{"compound": "trigonal Mg2Ga2Se4S", "space_group": "#164", "system": "temp. 300 K", "method": "r2SCAN+rVV10", "v_median of heat carriers along the axis of largest κ [km/s]": 1.9, "τ_median of heat carriers along the axis of largest κ [ps]": 13}
{"compound": "orthorhombic barium gallate", "space_group": "#36", "method": "r2SCAN", "vibrational free energy F_vib at T = 50 K [meV/atom]": 62, "vibrational free energy F_vib at T = 100 K [meV/atom]": 59, "vibrational free energy F_vib at T = 200 K [meV/atom]": 47, "vibrational free energy F_vib at T = 298 K [meV/atom]": 27, "vibrational free energy F_vib at T = 600 K [meV/atom]": -71, "vibrational free energy F_vib at T = 1000 K [meV/atom]": -257}
{"compound": "monoclinic mercuric tungstate", "space_group": "#15", "method": "r2SCAN", "rms vibrational amplitude of mercury along a single axis at T = 298 K [angstrom]": 0.101, "rms vibrational amplitude of tungsten along a single axis at T = 298 K [angstrom]": 0.079, "rms vibrational amplitude of oxygen along a single axis at T = 298 K [angstrom]": 0.107}
{"compound": "monoclinic BaLaAgO3", "space_group": "#11", "method": "r2SCAN", "root-mean-square displacement of silver atoms along a at 298 K [angstrom]": 0.156, "b-axis RMS displacement of Ag at 298 K [angstrom]": 0.151, "298 K rms displacement ⟨u_c²⟩^(1/2) of silver atoms [angstrom]": 0.103, "root-mean-square displacement of barium atoms along a at 298 K [angstrom]": 0.116, "b-axis RMS displacement of Ba at 298 K [angstrom]": 0.101, "298 K rms displacement ⟨u_c²⟩^(1/2) of barium atoms [angstrom]": 0.153}